HSE gives Hf on Al's site next to Si on Al's site in theta-Al2O3 (C2/m) (in its lowest form at each charge) (remark: the supercell may bias an open shell's anisotropy; not checked against measurements) a lowest principal value of the elastic dipole (positive if it expands the crystal) (charge -1, Fermi level at the valence band top) of 11.2 eV, a middle principal value of the elastic dipole (positive if it expands the crystal) (charge -1, Fermi level at the valence band top) of 16.2 eV and a highest principal value of the elastic dipole (positive if it expands the crystal) (charge -1, Fermi level at the valence band top) of 29.7 eV.

ωB97X-D3(BJ) predicts that the gas-phase abstraction Co(tmeda)Cl2 + Cl → Co(CH3N(CH3)CH2CHN(CH3)CH3)Cl2 + HCl (tmeda: tetramethylethylenediamine) has a C-H distance (reacting bond in the first reactant) of 1.11 Å, a C-H Mayer bond order (reacting bond in the first reactant) of 0.93, a Hirshfeld charge on the Co in the first reactant of 0.26 e and a Hirshfeld charge on the C at the reaction site in the first reactant of -0.02 e.

HSE06 on r2SCAN geometries predicts that an In atom (bonded to 5 O; 2.58 Å from the defect) at interstitial H (charge +1; as a hydroxyl; nearest metals In at 2.6 Å, In at 2.6 Å, In at 2.6 Å, In at 2.8 Å and Zn at 2.8 Å) in a-InZnO (In:Zn = 5:1) (remark: such values missed their lab check, which had only other elements; a learned potential made the glass; includes a lasting rearrangement of the glass) has a quadrupole coupling C_Q of ¹¹⁵In of 134 MHz.

r2SCAN+rVV10//rev-vdW-DF2 gives the elementary step cyclo[CH2CH2CH2CHCHCH]* → 1,3-CHD* + H* over Rh(100) (chd: 1,3-cyclohexadiene) (remark: the same calculation in rev-vdW-DF2 missed its lab check) an activation barrier from the adsorbed reactant of 0.25 eV.

r²SCAN predicts that an O atom (bonded to 2 In and 1 Zn; 3.04 Å from the defect) at an O vacancy holding two H (charge +2; as one H on metal and a hydroxyl; the missing O was bonded to 2 In and 2 Zn; nearest metals Zn at 2.2 Å, In at 2.2 Å, Zn at 2.3 Å, In at 2.6 Å and In at 2.9 Å) in a-InZnO (In:Zn = 2:1) (remark: such values missed their lab check; a learned potential made the glass; includes a lasting rearrangement of the glass) has a quadrupole coupling C_Q of ¹⁷O of 5.38 MHz and a field-gradient asymmetry η of 0.61.

ωB97M-V//ωB97X-D3(BJ) predicts that the gas-phase ion-pair formation e⁻ + Mg(NHMe)(NEtMe) → Mg(NHMe)⁻ + NEtMe⁺ (rearranged) + e⁻ (remark: not checked against measurements) has a thermochemical threshold energy at 0 K of 7.08 eV.

LAK with a full core hole on r2SCAN geometries predicts that an O atom (neighbours Zn at 1.97 Å (which has 4 O), Zn at 2.00 Å (5 O), Ga at 2.06 Å (5 O), In at 2.25 Å (5 O)) in amorphous indium gallium zinc oxide with an atomic ratio of In:Ga:Zn = 1:4:1 (defect-free, quenched sample 6, rearranged to a lower form, 1 eV broadening, energy scale calibrated to ZnO's measured peak) (remark: not checked against measurements; a learned potential made the glass) has a peak cross-section of the O K-edge absorption (1st of 2 peaks) of 1.21 Mb and a peak cross-section of the O K-edge absorption (2nd of 2 peaks) of 0.71 Mb.

rev-vdW-DF2 gives the decomposition of SiH3N(CH3)2* to SiH2N(CH3)2* + H* over silicon-terminated TaSi2(10-12) with preadsorbed fluorine (15.7 atoms/nm²) (1.53 nm² cell) (remark: this method missed its lab check on clean surfaces' barriers; the layer has a lower arrangement that the search missed; the barrier may be too high, as the path starts above the reactants' lowest state; the surface itself rearranges; counts from the reactant's rearranged layer; the top may be too high, as its layer is in a higher form than the reactant's; the search may have missed a lower arrangement of the layer; may include a further rebuilding of the surface; it binds differently on the clean surface) an energy of the transition state less that on the clean surface, both relative to the gas of 1.65 eV.

HSE predicts that Hf on In's site next to Li on Zn's site in InGaZnO4 (P2/m) (Ga and Zn ordered in rows, charge +1, spin 1/2, on the In site with 6 O at a mean 2.19 Å, about C1 symmetry, nucleus: Zn with 4 O at 1.93 to 1.98 Å, 2.52 Å from the atom with the most spin) (remark: the isotropic part lacks core polarization) has a principal ⁶⁷Zn hyperfine value (smallest in size) of -13.7 MHz, a principal ⁶⁷Zn hyperfine value (middle in size) of -19.1 MHz and a principal ⁶⁷Zn hyperfine value (largest in size) of -19.7 MHz.

HISS gives an O vacancy with added NH near the interface of orthorhombic Hf0.5Zr0.5O2(100) on amorphous Al2O3 (0.7 Å into the amorphous Al2O3 from interface 1) (remark: one site in one model; a lower structure may be missing; not checked against measurements) a binding energy (positive if bound) relative to a free NH radical (charge +2 before and after) of 0.83 eV, a binding energy (positive if bound) relative to a free NH radical (Fermi level at the VBM of orthorhombic Hf0.5Zr0.5O2) of 0.83 eV and a binding energy (positive if bound) relative to a free NH radical (Fermi level at mid-gap of orthorhombic Hf0.5Zr0.5O2) of 2.25 eV.

HSE06 on r2SCAN geometries predicts that an In atom (bonded to 6 O at 2.13 to 2.49 Å) in a-InGaO (In:Ga = 3:1) (defect-free, quenched sample 6) (remark: such values missed their lab check, which had only other elements; a learned potential made the glass) has a quadrupole coupling C_Q of ¹¹⁵In of 253 MHz.

r2SCAN with a full core hole gives an O atom (neighbours Zn at 1.80 Å (which has 3 O), Ga at 1.89 Å (4 O), Zn at 1.99 Å (5 O), Zn at 2.16 Å (4 O); 3.59 Å from the defect) at an O vacancy (charge +2; the missing O was bonded to 1 Ga and 3 Zn; nearest metals Zn at 2.5 Å, Zn at 2.7 Å, Zn at 2.8 Å, Zn at 2.9 Å and Ga at 3.0 Å) in a-GaZnO (Ga:Zn = 1:2) (1 eV broadening, energy scale calibrated to ZnO's measured peak) (remark: not checked against measurements; a learned potential made the glass; includes a lasting rearrangement of the glass) a peak cross-section of the O K-edge absorption (1st of 2 peaks) of 1.00 Mb and a peak cross-section of the O K-edge absorption (2nd of 2 peaks) of 0.53 Mb.